Relaxed structures from a DFT study of In on B's site at the B core of the 90° Shockley partial in BAs (F-43m)

They can include metastable forms and reference structures, such as a clean host or a free molecule. Learned potentials proposed many of the starting structures, and made any amorphous part.

The defect in the dipole's cell (As288B287In), relaxed in r2SCAN:
576
Lattice="16.5858 -16.6472 0.0114 18.557 16.6472 -0.0169 0 0 13.5337" pbc="T T T"
As 17.321 -14.204 0.021
B 19.23 -13.494 0.018
As 13.286 -11.443 0.016
As 19.15 -11.424 0.014
B 15.239 -10.741 0.017
B 21.066 -10.702 0.007
As 9.282 -8.681 0.016
As 15.205 -8.661 0.014
As 21.039 -8.648 0.007
B 17.163 -7.969 0.013
As 17.182 -5.893 0.013
As 22.986 -5.913 0.004
B 7.253 -5.18 0.008
B 13.268 -5.188 0.01
B 19.144 -5.203 0.01
B 24.929 -5.248 0.018
As 24.963 -3.199 0.03
As 13.347 -3.104 0.008
As 19.226 -3.129 0.011
B 3.215 -2.428 0.021
B 15.36 -2.422 0.01
B 21.198 -2.447 0.002
As 15.58 -0.347 0.024
B 0.984 0.356 0.029
B 17.564 0.351 0.006
As 17.8 2.424 0.01
As 29.996 2.378 0.016
B 25.824 3.017 0.036
B 19.787 3.12 0.009
B 31.936 3.128 0.009
As 25.848 5.135 0.016
As 14.073 5.226 0.006
As 19.889 5.195 0.008
B 27.839 5.845 0.004
B 16.019 5.905 0.005
B 21.871 5.877 0.01
As 16.056 7.97 0.006
As 21.904 7.962 0.006
B 12.191 8.652 0.011
B 17.996 8.663 0.002
B 23.873 8.652 0.01
As 12.183 10.689 0.03
As 17.978 10.735 0.001
As 23.856 10.747 0.002
B 14.107 11.383 -0.005
B 19.915 11.435 0
As 19.838 13.511 -0.001
B 15.943 14.184 -0.008
B 26.906 -2.577 0.109
As 2.986 -0.337 0.06
B 6.729 0.393 0.057
B 11.617 0.515 0.266
As 27.213 -0.583 0.411
B 9.954 0.487 0.971
As 29.49 -0.552 1.545
As 8.894 2.275 1.512
B 10.283 -5.134 1.647
As 10.305 -3.02 1.586
B 7.359 5.97 1.641
As 14.405 -14.213 1.709
B 16.33 -13.501 1.712
As 16.236 -11.43 1.707
As 22.036 -11.395 1.69
B 12.257 -10.785 1.706
B 18.172 -10.732 1.705
As 12.238 -8.676 1.699
As 18.138 -8.661 1.703
As 23.93 -8.645 1.678
B 8.291 -7.966 1.709
B 14.214 -7.976 1.706
B 20.079 -7.962 1.7
B 25.868 -7.986 1.696
As 25.869 -5.96 1.706
As 14.233 -5.884 1.707
As 20.096 -5.898 1.701
As 8.29 -5.843 1.696
B 16.215 -5.199 1.706
B 22.045 -5.216 1.697
As 4.245 -3.102 1.715
As 16.297 -3.119 1.71
As 22.112 -3.149 1.699
B 29.702 -2.577 1.696
B 24.063 -2.484 1.715
B 6.202 -2.363 1.726
B 12.392 -2.369 1.682
B 18.287 -2.428 1.702
As 18.485 -0.353 1.694
As 24.238 -0.402 1.684
B 20.487 0.344 1.669
B 33.231 0.35 1.683
B 14.703 0.356 1.729
As 14.897 2.431 1.706
As 20.749 2.413 1.692
As 3.63 2.457 1.705
B 28.87 2.983 1.704
B 16.861 3.125 1.703
B 22.782 3.079 1.693
B 5.507 3.197 1.681
In 11.072 3.29 1.744
As 28.828 5.12 1.695
As 16.962 5.198 1.699
As 22.858 5.169 1.697
As 11.198 5.668 1.691
B 24.859 5.834 1.717
B 18.925 5.892 1.698
B 13.186 5.999 1.701
As 13.197 8.023 1.707
As 18.965 7.969 1.697
As 24.877 7.954 1.702
B 15.116 8.694 1.699
B 20.924 8.664 1.696
As 15.086 10.736 1.698
As 20.91 10.748 1.694
B 17.003 11.434 1.693
B 22.864 11.457 1.694
As 16.925 13.496 1.686
B 18.833 14.206 1.689
As 18.618 16.295 1.695
B 27.804 -5.313 1.756
As 27.799 -3.286 1.799
As 12.741 -0.299 1.773
B 3.96 0.378 1.764
As 26.739 2.317 1.776
As 6.031 -0.259 1.857
B 26.194 0.288 1.938
As 9.87 -0.273 3.047
B 9.413 -2.321 3.297
As 32.279 -0.38 3.342
B 23.304 0.311 3.346
B 30.236 0.313 3.316
B 8.302 3.286 3.29
As 8.329 5.312 3.314
As 17.327 -14.203 3.403
B 19.234 -13.49 3.406
As 13.282 -11.451 3.396
As 19.149 -11.425 3.397
B 15.237 -10.747 3.397
B 21.069 -10.719 3.391
As 9.28 -8.685 3.398
As 15.205 -8.667 3.395
As 21.037 -8.663 3.39
B 11.251 -7.959 3.386
B 17.163 -7.972 3.394
B 22.968 -7.978 3.377
As 17.183 -5.897 3.394
As 22.972 -5.939 3.387
As 11.259 -5.842 3.369
B 24.911 -5.305 3.394
B 13.257 -5.172 3.399
B 19.143 -5.203 3.392
B 7.309 -5.113 3.397
As 24.927 -3.289 3.398
As 30.642 -3.201 3.409
As 13.314 -3.079 3.413
As 19.225 -3.132 3.391
As 7.299 -2.976 3.392
B 3.198 -2.432 3.399
B 15.344 -2.415 3.407
B 21.188 -2.443 3.387
As 21.353 -0.368 3.373
As 2.97 -0.339 3.412
As 15.562 -0.341 3.445
B 0.993 0.359 3.389
B 17.571 0.352 3.412
As 17.805 2.425 3.396
As 23.717 2.368 3.414
As 29.965 2.386 3.376
As 6.425 2.568 3.426
B 14.035 3.123 3.439
B 19.795 3.118 3.386
B 31.924 3.117 3.376
As 25.843 5.129 3.434
As 14.061 5.205 3.397
As 19.895 5.197 3.387
B 27.839 5.838 3.395
B 16.012 5.891 3.392
B 21.879 5.881 3.387
B 10.226 6.054 3.422
As 16.051 7.961 3.39
As 21.914 7.973 3.385
As 10.23 8.059 3.427
B 12.196 8.655 3.408
B 17.992 8.657 3.389
B 23.89 8.673 3.389
As 12.191 10.684 3.425
As 17.974 10.73 3.385
As 23.887 10.785 3.383
B 14.105 11.394 3.397
B 19.91 11.43 3.384
As 19.83 13.505 3.379
B 15.941 14.186 3.376
B 26.825 -2.588 3.507
B 11.829 0.289 3.504
B 25.814 3.01 3.477
B 6.923 0.571 3.688
As 12.169 2.317 3.654
As 26.515 -0.587 3.811
B 8.574 0.55 4.396
As 24.226 -0.558 4.93
As 9.192 2.514 4.933
As 10.297 -3.029 5.048
B 33.219 0.347 5.046
B 7.367 5.96 5.033
As 14.389 -14.217 5.088
B 16.321 -13.508 5.093
As 16.231 -11.435 5.09
As 22.029 -11.384 5.094
B 12.281 -10.752 5.087
B 18.167 -10.736 5.089
As 12.253 -8.659 5.078
As 18.133 -8.667 5.087
As 23.931 -8.643 5.071
B 8.288 -7.971 5.09
B 14.223 -7.968 5.085
B 20.073 -7.971 5.082
B 25.856 -7.942 5.114
As 8.29 -5.85 5.085
As 14.242 -5.884 5.085
As 20.086 -5.911 5.083
As 25.863 -5.926 5.111
B 27.806 -5.294 5.128
B 16.222 -5.2 5.086
B 22.03 -5.239 5.078
B 10.277 -5.141 5.069
As 22.082 -3.19 5.079
As 4.224 -3.121 5.083
As 16.309 -3.124 5.089
B 24.021 -2.57 5.075
B 29.661 -2.5 5.088
B 6.159 -2.37 5.08
B 12.353 -2.403 5.149
B 18.296 -2.427 5.084
As 18.499 -0.352 5.094
As 29.479 -0.408 5.056
B 20.478 0.349 5.073
B 3.842 0.373 5.118
As 14.946 2.435 5.125
As 20.737 2.42 5.084
As 3.612 2.461 5.096
B 16.899 3.123 5.105
B 22.752 3.102 5.084
B 28.952 3.088 5.095
B 5.483 3.219 5.109
B 11.135 3.161 5.147
As 11.181 5.235 5.067
As 16.971 5.199 5.086
As 22.848 5.184 5.084
As 28.878 5.174 5.082
B 13.123 5.904 5.087
B 18.932 5.891 5.081
B 24.846 5.858 5.1
As 13.147 7.956 5.091
As 18.968 7.966 5.08
As 24.872 7.964 5.086
B 15.086 8.642 5.081
B 20.925 8.658 5.079
As 15.074 10.697 5.079
As 20.907 10.74 5.074
B 16.993 11.419 5.076
B 22.857 11.444 5.074
As 16.924 13.491 5.07
B 18.837 14.201 5.071
As 18.629 16.293 5.058
As 27.798 -3.265 5.162
As 5.799 -0.286 5.167
B 14.601 0.357 5.16
As 26.987 2.351 5.164
As 12.526 -0.337 5.288
B 27.529 0.311 5.326
As 8.677 -0.273 6.404
B 9.138 -2.338 6.664
As 21.433 -0.377 6.73
As 32.354 -0.375 6.747
B 23.484 0.313 6.701
B 30.412 0.308 6.716
As 23.758 2.378 6.744
B 8.339 3.253 6.661
As 8.321 5.282 6.716
As 17.316 -14.206 6.79
B 19.223 -13.496 6.792
As 13.285 -11.444 6.782
As 19.148 -11.424 6.782
B 15.238 -10.742 6.783
B 21.065 -10.698 6.779
As 9.282 -8.682 6.783
As 15.205 -8.663 6.779
As 21.036 -8.646 6.777
B 11.257 -7.972 6.769
B 17.162 -7.969 6.778
B 22.972 -7.959 6.763
As 11.275 -5.869 6.753
As 17.182 -5.895 6.779
As 22.985 -5.91 6.773
B 7.258 -5.173 6.776
B 13.273 -5.202 6.785
B 19.144 -5.203 6.775
B 24.926 -5.238 6.796
As 24.961 -3.193 6.802
As 30.642 -3.222 6.762
As 7.191 -3.081 6.768
As 13.356 -3.126 6.792
As 19.227 -3.13 6.776
B 3.214 -2.429 6.788
B 15.365 -2.429 6.783
B 21.198 -2.447 6.768
As 15.591 -0.353 6.802
As 2.985 -0.34 6.827
B 17.573 0.349 6.779
B 0.982 0.354 6.797
B 6.741 0.393 6.839
As 17.821 2.423 6.789
As 29.994 2.378 6.782
As 6.481 2.488 6.77
As 12.068 2.548 6.84
B 25.825 3.017 6.801
B 19.801 3.12 6.781
B 31.933 3.127 6.775
B 14.011 3.175 6.786
As 25.849 5.135 6.782
As 14.08 5.227 6.781
As 19.894 5.196 6.776
B 27.839 5.844 6.771
B 16.023 5.905 6.776
B 21.875 5.878 6.777
B 10.248 5.95 6.752
As 10.248 7.986 6.763
As 16.054 7.965 6.775
As 21.907 7.964 6.774
B 12.189 8.642 6.784
B 17.995 8.662 6.771
B 23.876 8.655 6.777
As 12.181 10.681 6.8
As 17.976 10.732 6.768
As 23.86 10.751 6.769
B 14.104 11.377 6.763
B 19.913 11.433 6.767
As 19.837 13.509 6.766
B 15.941 14.181 6.759
B 26.905 -2.575 6.877
B 11.611 0.553 7.077
As 27.213 -0.582 7.178
B 9.954 0.554 7.76
As 29.489 -0.553 8.311
As 9.323 2.535 8.293
As 23.929 -8.648 8.445
B 10.284 -5.135 8.415
As 10.308 -3.018 8.355
B 20.494 0.343 8.437
B 33.227 0.347 8.449
B 5.508 3.194 8.448
B 7.361 5.967 8.409
As 14.398 -14.215 8.475
B 16.319 -13.502 8.476
As 16.233 -11.431 8.473
As 22.036 -11.396 8.457
B 12.256 -10.787 8.473
B 18.168 -10.73 8.471
As 12.238 -8.68 8.466
As 18.135 -8.66 8.469
B 8.292 -7.966 8.475
B 14.216 -7.984 8.474
B 20.074 -7.958 8.467
B 25.871 -7.996 8.462
As 25.87 -5.966 8.472
As 14.238 -5.898 8.476
As 20.094 -5.896 8.468
As 8.292 -5.842 8.462
B 27.802 -5.315 8.522
B 16.218 -5.205 8.474
B 22.042 -5.214 8.464
As 4.243 -3.104 8.482
As 16.304 -3.125 8.478
As 22.112 -3.147 8.466
B 29.701 -2.578 8.463
B 24.06 -2.475 8.482
B 6.199 -2.368 8.493
B 12.395 -2.373 8.453
B 18.291 -2.431 8.469
As 18.494 -0.357 8.462
As 24.236 -0.397 8.451
As 12.738 -0.301 8.544
B 3.958 0.375 8.53
B 14.703 0.359 8.498
As 26.739 2.318 8.543
As 14.913 2.438 8.476
As 20.763 2.413 8.459
As 3.629 2.454 8.469
B 28.87 2.983 8.471
B 16.877 3.126 8.472
B 22.791 3.079 8.46
B 11.175 3.304 8.459
As 28.827 5.119 8.462
As 16.969 5.199 8.467
As 22.861 5.17 8.464
As 11.202 5.31 8.462
B 24.861 5.835 8.484
B 13.141 5.937 8.468
B 18.93 5.893 8.465
As 13.157 7.974 8.474
As 18.966 7.969 8.464
As 24.879 7.955 8.469
B 15.089 8.658 8.466
B 20.925 8.664 8.463
As 15.072 10.713 8.464
As 20.91 10.747 8.461
B 16.993 11.42 8.459
B 22.863 11.456 8.461
As 16.918 13.487 8.452
B 18.828 14.199 8.455
As 18.612 16.289 8.461
As 27.799 -3.288 8.566
As 6.028 -0.269 8.627
B 26.194 0.29 8.706
As 9.847 -0.25 9.788
B 8.337 3.273 10.012
B 22.964 -7.978 10.141
As 11.261 -5.847 10.133
B 9.407 -2.311 10.053
As 21.355 -0.368 10.142
As 32.277 -0.383 10.109
B 23.306 0.313 10.115
B 30.235 0.313 10.083
As 29.963 2.385 10.143
As 12.025 2.476 10.104
B 19.808 3.117 10.149
B 31.922 3.116 10.144
As 8.327 5.297 10.081
B 10.246 5.975 10.144
As 23.887 10.784 10.149
B 19.907 11.427 10.15
As 19.827 13.502 10.145
B 15.938 14.182 10.143
As 17.315 -14.205 10.162
B 19.216 -13.491 10.159
As 13.281 -11.452 10.163
As 19.145 -11.425 10.16
B 15.236 -10.748 10.165
B 21.064 -10.714 10.152
As 9.28 -8.685 10.164
As 15.205 -8.67 10.164
As 21.033 -8.66 10.153
B 11.252 -7.962 10.152
B 17.162 -7.973 10.162
As 17.183 -5.899 10.163
As 22.97 -5.938 10.152
B 24.907 -5.297 10.15
B 13.26 -5.181 10.161
B 19.143 -5.204 10.16
B 7.309 -5.114 10.163
As 24.925 -3.284 10.16
As 30.64 -3.206 10.174
As 13.32 -3.092 10.169
As 19.226 -3.132 10.159
As 7.297 -2.978 10.155
B 3.194 -2.435 10.164
B 15.348 -2.419 10.171
B 21.188 -2.443 10.155
As 2.964 -0.343 10.175
As 15.566 -0.344 10.207
B 0.988 0.356 10.153
B 11.79 0.381 10.211
B 17.577 0.351 10.176
As 17.824 2.424 10.154
As 23.719 2.369 10.184
As 6.452 2.555 10.151
B 25.815 3.011 10.245
B 13.982 3.14 10.159
As 25.843 5.129 10.201
As 14.066 5.208 10.157
As 19.899 5.197 10.154
B 27.839 5.837 10.162
B 16.014 5.892 10.157
B 21.882 5.881 10.154
As 10.246 8.003 10.152
As 16.048 7.956 10.155
As 21.916 7.973 10.152
B 12.192 8.642 10.168
B 17.989 8.656 10.154
B 23.891 8.673 10.156
As 12.187 10.675 10.188
As 17.972 10.727 10.151
B 14.101 11.387 10.163
B 26.825 -2.587 10.272
B 6.915 0.558 10.448
As 26.515 -0.586 10.577
B 8.562 0.545 11.149
As 24.226 -0.558 11.698
As 9.177 2.507 11.685
As 22.025 -11.384 11.848
As 12.253 -8.659 11.846
As 23.931 -8.648 11.829
B 20.072 -7.971 11.848
B 25.855 -7.945 11.831
B 22.03 -5.239 11.844
B 10.277 -5.142 11.829
As 22.082 -3.19 11.846
As 4.22 -3.125 11.848
As 10.296 -3.03 11.797
B 24.021 -2.57 11.841
B 6.154 -2.376 11.842
As 29.48 -0.408 11.822
B 20.478 0.349 11.841
B 33.219 0.347 11.812
As 14.937 2.436 11.839
As 3.598 2.46 11.834
B 16.894 3.123 11.835
B 5.46 3.221 11.817
B 11.119 3.17 11.751
As 11.175 5.238 11.827
As 16.969 5.198 11.847
As 28.878 5.174 11.85
B 13.12 5.903 11.846
B 18.931 5.89 11.846
B 7.366 5.953 11.797
As 18.967 7.966 11.844
B 15.085 8.642 11.846
B 20.924 8.657 11.844
As 15.074 10.697 11.845
As 20.905 10.739 11.84
B 16.993 11.419 11.842
B 22.855 11.441 11.84
As 16.923 13.491 11.837
B 18.837 14.201 11.837
As 18.628 16.293 11.825
As 14.389 -14.217 11.855
B 16.321 -13.508 11.859
As 16.231 -11.436 11.858
B 12.281 -10.752 11.855
B 18.167 -10.737 11.855
As 18.133 -8.667 11.854
B 8.288 -7.971 11.857
B 14.223 -7.968 11.853
As 8.289 -5.852 11.851
As 14.242 -5.884 11.851
As 20.087 -5.911 11.851
As 25.863 -5.927 11.851
B 27.806 -5.295 11.888
B 16.222 -5.2 11.853
As 27.798 -3.266 11.925
As 16.309 -3.123 11.855
B 29.661 -2.5 11.853
B 12.348 -2.391 11.871
B 18.296 -2.427 11.852
As 18.499 -0.353 11.861
As 5.787 -0.294 11.925
B 3.834 0.372 11.878
B 14.592 0.36 11.908
As 20.737 2.42 11.852
As 26.987 2.351 11.933
B 22.752 3.102 11.853
B 28.953 3.088 11.863
As 22.848 5.184 11.852
B 24.845 5.858 11.868
As 13.146 7.955 11.855
As 24.871 7.964 11.853
As 12.508 -0.316 11.994
B 27.53 0.311 12.093
As 8.662 -0.311 13.14
As 12.171 2.431 13.308
B 9.132 -2.361 13.415
B 8.265 3.242 13.381
B 11.257 -7.97 13.535
B 22.975 -7.961 13.526
As 11.274 -5.865 13.517
As 30.644 -3.218 13.528
As 7.184 -3.091 13.531
As 21.431 -0.377 13.498
As 32.356 -0.373 13.515
B 23.483 0.31 13.469
B 30.413 0.308 13.483
As 23.755 2.377 13.513
As 6.415 2.498 13.478
B 14.046 3.165 13.509
As 8.318 5.275 13.485
B 10.222 6.022 13.476
As 10.228 8.036 13.491
